Computed values

| formula | space group | case | functional | remark | result | observed |
|---|---|---|---|---|---|---|
| ZrTiSi2 (zirconium titanium silicide) | P21/m, #11 | (010) slab, 5.6 Å thick film | rVV10 | - | density of states within about 0.2 eV of the Fermi energy 0.537 states/eV per atom | - |
| tungsten digermanide (WGe2) | I4/mmm, #139 | (001) slab, 4.1 Å thick film | revPBE | - | density of states within about 0.2 eV of the Fermi energy 1.218 states/eV per atom | - |
| HfWN2 (hafnium tungsten nitride) | P-6m2, #187 | (11-20) slab, 5.8 Å thick film | LDA | - | density of states within about 0.2 eV of the Fermi energy 0.621 states/eV per atom | - |
| L12 Pt3Zn(111) surface | - | 8.9 Å thick film | PBEsol | - | density of states within about 0.2 eV of the Fermi energy 0.918 states/eV per atom | - |
| L12 Pt3V | - | - | PBEsol | - | density of states within about 0.2 eV of the Fermi energy 1.129 states/eV per atom; spin polarization near the Fermi level 75.10 %; maximum atom-resolved spin moment 1.425 μB | Pt3V (phase not stated): ordered moment 1 μB (for V, 1.7 K, atomically ordered) |
| CSi3 | P3m1 | - | r2SCAN | - | density of states within about 0.2 eV of the Fermi energy 0.208 states/eV per atom; Fermi velocity averaged over the Fermi surface 5.414 10⁵ m/s | - |
| iron tetraboride (FeB4) | Pnnm, #58 | (010) slab, 5.3 Å thick film | PBE | doubtful | density of states within about 0.2 eV of the Fermi energy 0.473 states/eV per atom | - |
| TiSi2-type titanium digermanide(100) surface | - | 3.7 Å thick film | MS2 | - | density of states within about 0.2 eV of the Fermi energy 0.568 states/eV per atom | - |
| argentic oxide (AgO) | P42/mmc, #131 | - | PBE | - | density of states within about 0.2 eV of the Fermi energy 0.440 states/eV per atom; Fermi velocity averaged over the Fermi surface 3.570 10⁵ m/s | - |
| IrCoNiSi6 (iridium cobalt nickel silicide) | Imm2, #44 | (100) slab, 7.6 Å thick film | PBEsol | - | density of states within about 0.2 eV of the Fermi energy 0.438 states/eV per atom | - |
| LiBi | P4/mmm | (110) surface, 9.4 Å film | r2SCAN | doubtful | density of states within about 0.2 eV of the Fermi energy 0.474 states/eV per atom | - |
| TaMoSe4 (tantalum molybdenum selenide) | Cm, #8 | two-dimensional crystal, 2L | rVV10 | - | density of states within about 0.2 eV of the Fermi energy 0.626 states/eV per atom | - |
| ZrIr3 intermetallic | - | (111)-oriented film, film thickness ~9 Å | PBE | - | density of states within about 0.2 eV of the Fermi energy 1.125 states/eV per atom | - |
| GeNi2Si(010) surface | Pmc21, #26 | 11.2 Å thick film | PBEsol | - | density of states within about 0.2 eV of the Fermi energy 0.499 states/eV per atom | - |
| FePtGa2 intermetallic | P4/mmm, #123 | (110) slab, 10.5 Å thick film | LDA | doubtful | density of states within about 0.2 eV of the Fermi energy 0.713 states/eV per atom | - |
| Heusler Co2FeGe | Fm-3m, #225 | - | PBE | doubtful | density of states within about 0.2 eV of the Fermi energy 0.611 states/eV per atom; spin polarization near the Fermi level -38.48 % | - |